Simulation summary

crystal; symmetry; case; method; remark; result
TiTaIrNi5; Pmm2; -; OFR2; doubtful; density of states N(E) averaged over approximately EF ± 0.2 eV 0.360 states/eV per atom
MoTa2W5; Pm; -; r2SCAN+SOC; -; density of states N(E) averaged over approximately EF ± 0.2 eV 0.341 states/eV per atom
Ca₄S₃; R3̄m, rhombohedral; -; DFT (PBEsol); -; "density of states N(E) averaged over approximately EF ± 0.2 eV 0.258 states/eV per atom; Voigt–Reuss–Hill shear modulus 26.96 GPa; Hill-averaged Young's modulus 67.74 GPa; elastic stiffness constant C11 87.55 GPa; elastic stiffness constant C12 27.52 GPa; elastic stiffness constant C13 24.79 GPa"
LaGe (lanthanum monogermanide); Cmcm, orthorhombic; -; r2SCAN meta-GGA; -; density of states N(E) averaged over approximately EF ± 0.2 eV 0.625 states/eV per atom
Au₃FeTi₄; P4/mmm, tetragonal; (110)-plane biaxial strain: +1.5%; TM; -; density of states N(E) averaged over approximately EF ± 0.2 eV 1.115 states/eV per atom
Nb3Ag; Pm-3n; -; HSEsol; -; density of states N(E) averaged over approximately EF ± 0.2 eV 1.231 states/eV per atom
Co3BSn; Pm-3m; -; r2SCAN meta-GGA; -; density of states N(E) averaged over approximately EF ± 0.2 eV 0.681 states/eV per atom
FeCo7; Pmmm; -; GAM; -; "density of states N(E) averaged over approximately EF ± 0.2 eV 1.048 states/eV per atom; electron spin polarization in an energy window around EF -76.71 %; largest single-site spin moment (m_max) 2.809 Bohr magnetons"
Cd₂Hg₂S₃Se; P4/mmm, tetragonal; cell parameters taken from Pb₂Cd₂S₃Se; HSE06 hybrid DFT; -; density of states N(E) averaged over approximately EF ± 0.2 eV 0.153 states/eV per atom
TiRhCu2; I4/mmm; -3% uniaxial strain along [100]; r2SCAN-L; -; "density of states N(E) averaged over approximately EF ± 0.2 eV 0.422 states/eV per atom; avg. Fermi velocity vF 3.713 10⁵ m/s"
Ni₃Pt₄Pd; I4/mmm, tetragonal; (110)-plane biaxial strain: +1%; DFT (PBEsol); -; "density of states N(E) averaged over approximately EF ± 0.2 eV 1.527 states/eV per atom; electron spin polarization in an energy window around EF -35.35 %; largest single-site spin moment (m_max) 0.751 Bohr magnetons; total energy per atom referenced to zero strain 3.167 meV atom⁻¹; average of the two in-plane principal stresses (tension taken as positive) 3.852 GPa"
CuBaTeO₆; P312, trigonal; -; WC; -; density of states N(E) averaged over approximately EF ± 0.2 eV 0.546 states/eV per atom
TiSiC₂; Pmm2, orthorhombic; -; vdW-DF; -; "density of states N(E) averaged over approximately EF ± 0.2 eV 0.396 states/eV per atom; avg. Fermi velocity vF 4.622 10⁵ m/s"
Sn₂Te₃; R3̄m, rhombohedral; under biaxial strain of +3.6% in the (0001) plane, other dimensions fixed; DFT-LDA; -; "density of states N(E) averaged over approximately EF ± 0.2 eV 0.573 states/eV per atom; average of the two in-plane principal stresses (tension taken as positive) 3.198 GPa"
Ti2PbN; R-3m; -; r2SCAN meta-GGA; -; "density of states N(E) averaged over approximately EF ± 0.2 eV 0.551 states/eV per atom; avg. Fermi velocity vF 4.684 10⁵ m/s"
Ti; P6/mmm; +1.2% shear strain between [11-20] and [1-100]; DFT-LDA; -; "density of states N(E) averaged over approximately EF ± 0.2 eV 1.013 states/eV per atom; avg. Fermi velocity vF 2.383 10⁵ m/s; total energy per atom referenced to zero strain 0.425 meV atom⁻¹; shear stress component 0.690 GPa"